formula	system	method	remark	E_ads for reactive adsorption from the gas phase (negative if exothermic) [eV]
DMATMS/Ti(0001) adsorption system with a bare substrate surface	coverage 0.84 per nm², reacted: split into SiC5H14N (on Ti) and H (on Ti), 1 C-H bond opened	r2SCAN+rVV10	this method missed its lab check; the slab's magnetism is unchecked; the slab's magnetism is probably much exaggerated; other products may be lower	-2.69
O3/RuAl(110), clean surface	coverage 1.00 per nm², reacted: split into 3 × O (on Al and Ru), 2 O-O bonds opened	r2SCAN+rVV10	this method missed its lab check	-11.71
W(CO)6 adsorbed on bare Ir(111)	coverage 0.98 per nm², reacted: split into WC4O4 (on Ir) and 2 × CO (on Ir), 2 W-C bonds opened	rev-vdW-DF2	the same calculation in r2SCAN+rVV10 missed its lab check; other products may be lower	-3.88
acetone adsorbed on Si0.5Ge0.5(100)-(2×1), with one H on each dimer atom	coverage 0.82 per nm², reacted: C3H7O (with H from the surface, on Si)	RPBE-D3//r2SCAN+rVV10	not checked against measurements; one random arrangement of the alloy; other products may be lower	-1.45
SiH3(NMe2) adsorbed on W(110), with half a layer of O in threefold hollows (2×1)	coverage 0.88 per nm², reacted: split into SiC2H8N (on O) and H (on W), 1 Si-H bond opened	r2SCAN+rVV10	not checked against measurements; other products may be lower	-1.88
HCOOH on hydroxylated wz-ZnO(10-10) (3.0 terminal OH, 3.0 bridging OH, 3.0 H2O per nm²)	coverage 0.75 per nm², reacted: split into CHO2 (on Zn) and H (on O), 1 O-H bond opened	HSE06-D3//r2SCAN+rVV10	not checked against measurements; other products may be lower	-1.06
H2 adsorbate on a bare β-Ga2O3(010) slab	coverage 0.73 per nm², reacted: split into H (on Ga) and H (on O), 1 H-H bond opened	r2SCAN+rVV10	the surface is metastable, as it has a lower form; other products may be lower	-1.06
adsorbed SiCl2 on the hydroxylated (-111) surface of monoclinic HfO2, with 2.3 terminal and 2.3 bridging OH groups per nm²	coverage 0.76 per nm², reacted: split into SiCl (on Hf and O) and Cl (on Hf), 1 Si-Cl bond opened	rev-vdW-DF2//r2SCAN+rVV10	not checked against measurements; other products may be lower	-2.61